DFT results

At the rev-vdW-DF2 level, the reaction step from Zn(C2H5)2F* and MoOF3* to MoO(C2H5)F3* and Zn(C2H5)F* on the Mo(110) facet (remark: this method missed its lab check; a bond is so stretched that an adsorbate may be little more than its pieces; the barrier may be far too high, as the path may not begin at the reactant's lowest pose; only an estimate, as no saddle converged) shows an activation barrier from the separately adsorbed reactants of 1.32 eV. At the optB88-vdW//rev-vdW-DF2 level, *CH2C(O)CHCCHC + *O → *CHC(O)CHCCHC + *OH on Ru(0001) (remark: the same calculation in rev-vdW-DF2 missed its lab check) shows an activation barrier from the separately adsorbed reactants of 2.06 eV. At the rev-vdW-DF2 level, the reaction cyclo[CCH(O)CH2CH2CCHCH2CH2]* + O* → cyclo[CCH(O)CH2CH2CCHCH2CH]* + OH* on Rh(211) (remark: this method missed its lab check) shows an activation barrier from the separately adsorbed reactants of 1.58 eV. At the RPBE//rev-vdW-DF2 level, the reaction Ir(EtCp)(chd)* + O* → Ir(cyclo[CH2CHCHCHCHCH])(EtCp)* + OH* on Ir(211) (chd: 1,3-cyclohexadiene) (remark: a much lower path may exist) shows an activation barrier from the separately adsorbed reactants of 2.23 eV.